Simulation summary

cubic LiMn<sub>2</sub>Al(221) surface in F-43m | r2SCAN meta-GGA | surface energy γ 1.55 J/m2
tetragonal LiAgFe<sub>2</sub>Te<sub>4</sub>(112) surface in I-4 | r2SCAN+rVV10 (remark: may be polar) | surface energy γ 0.45 J/m2
arsenolite (arsenic trioxide) in Fd-3m, (331) slab | r2SCAN meta-GGA | surface energy γ 0.06 J/m2
InSe in I41/a, (100) surface | r2SCAN+rVV10 (remark: perhaps lowered by a distortion) | surface energy γ 0.23 J/m2
tetragonal carbon dioxide (CO<sub>2</sub>) in P4<sub>2</sub>/mnm, (001) slab | r2SCAN meta-GGA | surface energy γ 0.06 J/m2
CaMn4Fe3O12 in Im-3, (211) surface | r2SCAN meta-GGA (remark: perhaps lowered by a distortion) | surface energy γ 1.08 J/m2
VRu3 in Pm-3m, (111) surface | r2SCAN meta-GGA | surface energy γ 2.38 J/m2
CaY2O4 in Fd-3m, (100) surface | r2SCAN meta-GGA (remark: may be polar) | surface energy γ 1.60 J/m2
orthorhombic VFeP(210) surface in Pnma | r2SCAN meta-GGA | surface energy γ 2.07 J/m2
trigonal BaSn<sub>2</sub>(10-11) surface in P-3m1 | r2SCAN meta-GGA | surface energy γ 0.55 J/m2
orthorhombic PdAg<sub>2</sub>S(310) surface in Cmcm | r2SCAN+rVV10 | surface energy γ 0.96 J/m2
tetragonal SrCoGe(100) surface in I4<sub>1</sub>md | r2SCAN meta-GGA | surface energy γ 0.96 J/m2
monoclinic Sr<sub>2</sub>Al<sub>2</sub>SiO<sub>7</sub>(102) surface in P2<sub>1</sub> | r2SCAN meta-GGA | surface energy γ 1.25 J/m2
As4Te4 in P21/c, (001) surface | r2SCAN+rVV10 | surface energy γ 0.22 J/m2
rhombohedral alumina (Al<sub>2</sub>O<sub>3</sub>) in R-3m, (01-15) slab | r2SCAN meta-GGA | surface energy γ 0.26 J/m2 [observed: Al2O3 (phase not stated): mean surface energy = 0.905 J/m² (face)]
rhombohedral CuRu<sub>3</sub>O<sub>12</sub>(01-12) surface in R3c | r2SCAN+U | surface energy γ 0.07 J/m2
trigonal MnAs<sub>2</sub>O<sub>6</sub>(21-31) surface in P-31m | r2SCAN meta-GGA | surface energy γ 1.14 J/m2
NaBiSn2Te4 in P4/mmm, (001) surface | r2SCAN+rVV10 | surface energy γ 0.35 J/m2
pyrite cobalt disulfide(201) surface | r2SCAN meta-GGA | surface energy γ 0.84 J/m2
tetragonal KBaAuTe(201) surface in P4/nmm | r2SCAN meta-GGA | surface energy γ 0.33 J/m2
monoclinic Mn<sub>2</sub>CuAl<sub>3</sub>(101) surface in C2/m | r2SCAN meta-GGA | surface energy γ 1.61 J/m2
monoclinic Mo<sub>6</sub>Co<sub>5</sub>Si<sub>7</sub>(310) surface in C2/m, NSP calculation | r2SCAN meta-GGA | surface energy γ 2.64 J/m2
cyclododecasulfur (sulfur), (021) slab | r2SCAN+D4 | surface energy γ 0.12 J/m2
orthorhombic YMgPTe(001) surface in Pnma | r2SCAN+rVV10 | surface energy γ 0.74 J/m2